Bi single atom on free-standing 1L 1H-MoS$_2$ with three S column vacancies about one ring | rev-vdW-DF2 on r2SCAN+rVV10 geometries (remark: not checked against measurements; leaving the opening costs more) | activation energy for penetration of the sheet from the site where it lands: 2.45 eV
Re adatom on a free-standing 1H-MoS$_2$ monolayer with two neighbouring V_S2 column vacancies, top and bottom S missing in each | HSE06+rVV10 on r2SCAN+rVV10 geometries (remark: not checked against measurements; a trap on the path costs more to leave; leaving the opening costs more) | activation energy for penetration of the sheet from the site where it lands: 1.51 eV
one In atom on free-standing pristine monolayer 1T-SnS2 | r2SCAN+rVV10 (remark: not checked against measurements; may not be converged) | activation energy for penetration of the sheet from the site where it lands: 3.65 eV | through-sheet diffusion barrier from the deepest site: 3.86 eV
Mo on free-standing pristine 1L h-BN under +2% biaxial strain (tensile) | rev-vdW-DF2 on r2SCAN+rVV10 geometries (remark: not checked against measurements; assumes that the spin changes freely) | activation energy for penetration of the sheet from the site where it lands: 4.53 eV
Ag on free-standing pristine 1L h-BN under +2% biaxial strain (tensile) | r2SCAN+rVV10 (remark: not checked against measurements) | activation energy for penetration of the sheet from the site where it lands: 8.57 eV
single In atom on suspended single-layer 1H-MoS$_2$ with one V_S in the top face | HSE06+rVV10 on r2SCAN+rVV10 geometries (remark: not checked against measurements) | penetration barrier from above, relative to the landing site: 6.42 eV | energy barrier for penetration through the sheet from below, measured from the landing site: 5.95 eV
single Zn atom on bicrystalline freestanding monolayer h-BN, 21.8° tilt boundary, 5-7 ring structure with B-B bonds | rev-vdW-DF2 on r2SCAN+rVV10 geometries (remark: not checked against measurements) | penetration barrier from above, relative to the landing site: 5.10 eV | energy barrier for penetration through the sheet from below, measured from the landing site: 5.11 eV
K/1T-PtSe$_2$ monolayer with one upper-face Se monovacancy (one K atom, no substrate) | RPBE on r2SCAN+rVV10 geometries (remark: not checked against measurements; may not be converged) | penetration barrier from above, relative to the landing site: 4.04 eV | energy barrier for penetration through the sheet from below, measured from the landing site: 3.70 eV
Cr on free-standing pristine 1L h-BN under +6% biaxial strain (tensile) | rev-vdW-DF2 on r2SCAN+rVV10 geometries (remark: not checked against measurements; assumes that the spin changes freely) | activation energy for penetration of the sheet from the site where it lands: 3.64 eV
single Zr atom on freestanding monolayer h-BN with one B vacancy | RPBE on r2SCAN+rVV10 geometries (remark: not checked against measurements; leaving the opening costs more) | activation energy for penetration of the sheet from the site where it lands: 2.16 eV
isolated Al atom on suspended defect-free single-layer 2H-WSe$_2$, strained 2% biaxially in tension | RPBE on r2SCAN+rVV10 geometries (remark: not checked against measurements; the saddle is unconfirmed) | activation energy for penetration of the sheet from the site where it lands: 1.77 eV
single Au atom on suspended pristine graphene, 2% biaxial tension applied | RPBE on r2SCAN+rVV10 geometries (remark: not checked against measurements) | activation energy for penetration of the sheet from the site where it lands: 10.22 eV
Fe adatom on a free-standing graphene monolayer with one missing C atom | HSE06+rVV10 on r2SCAN+rVV10 geometries (remark: not checked against measurements; an electronic state is unsure; leaving the opening costs more) | activation energy for penetration of the sheet from the site where it lands: 2.82 eV
pristine monolayer hexagonal BN (h-BN), free-standing, with a single gallium atom on it | HSE06+rVV10 on r2SCAN+rVV10 geometries (remark: not checked against measurements) | activation energy for penetration of the sheet from the site where it lands: 7.45 eV
one Hf atom on free-standing monolayer 1T-PtSe2 with one Se vacancy in the upper face | HSE06+rVV10 on r2SCAN+rVV10 geometries (remark: not checked against measurements; may not be converged; from below, a trap on the path costs more to leave) | penetration barrier from above, relative to the landing site: 3.81 eV | energy barrier for penetration through the sheet from below, measured from the landing site: 0.34 eV
one Ru atom on a free-standing 1H-MoS$_2$ sheet with an O impurity on one S site of the upper surface | r2SCAN+rVV10 (remark: not checked against measurements; assumes that the spin changes freely) | penetration barrier from above, relative to the landing site: 2.82 eV | energy barrier for penetration through the sheet from below, measured from the landing site: 3.17 eV
Ta adatom on a free-standing 1H-MoS$_2$ monolayer with two neighbouring V_S2 column vacancies, top and bottom S missing in each | HSE06+rVV10 on r2SCAN+rVV10 geometries (remark: not checked against measurements; leaving the opening costs more) | activation energy for penetration of the sheet from the site where it lands: 1.56 eV
one Pb atom on a free-standing octahedral (1T) ZrS$_2$ monolayer missing one S atom from the upper face and a nearest S atom from the lower face | RPBE on r2SCAN+rVV10 geometries (remark: not checked against measurements; may not be converged; the empty opening is metastable; assumes that the spin changes freely) | activation energy for penetration of the sheet from the site where it lands: 1.55 eV
Ca/1H-TaS$_2$ free-standing monolayer with one S2 double vacancy, both S atoms of a column removed (one Ca atom) | r2SCAN+rVV10 on rev-vdW-DF2 geometries (remark: not checked against measurements; a trap on the path costs more to leave; noisy, as this method makes the sheet falsely magnetic) | activation energy for penetration of the sheet from the site where it lands: 3.28 eV
one ruthenium atom on free-standing monolayer 1H-WS$_2$ with one tungsten vacancy | RPBE on r2SCAN+rVV10 geometries (remark: not checked against measurements; a trap on the path costs more to leave; leaving the opening costs more) | activation energy for penetration of the sheet from the site where it lands: 0.17 eV
Sb single atom on defective free-standing 1H-WS$_2$ monolayer with a four-atom vacancy (1 W + 3 neighbouring S) cut from the upper side | rev-vdW-DF2 on r2SCAN+rVV10 geometries (remark: not checked against measurements; leaving the opening costs more) | penetration barrier from above, relative to the landing site: 1.40 eV | energy barrier for penetration through the sheet from below, measured from the landing site: 1.29 eV
single Pb atom on freestanding pristine monolayer 1T-PtSe$_2$ | rev-vdW-DF2 on r2SCAN+rVV10 geometries (remark: not checked against measurements) | activation energy for penetration of the sheet from the site where it lands: 2.32 eV | through-sheet diffusion barrier from the deepest site: 2.52 eV
Al/1T-SnS$_2$ monolayer with one upper-face S monovacancy (one Al atom, no substrate) | r2SCAN+rVV10 (remark: not checked against measurements; may not be converged; a trap on the path costs more to leave; from below, a trap on the path costs more to leave; the highest hop lies on one face, not in the crossing) | penetration barrier from above, relative to the landing site: 0.92 eV | energy barrier for penetration through the sheet from below, measured from the landing site: 2.58 eV
one Sr atom on free-standing graphene with a four-atom hole (one C and its three neighbours) whose 6 rim atoms each carry one H | RPBE on r2SCAN+rVV10 geometries (remark: not checked against measurements; leaving the opening costs more) | activation energy for penetration of the sheet from the site where it lands: 0.98 eV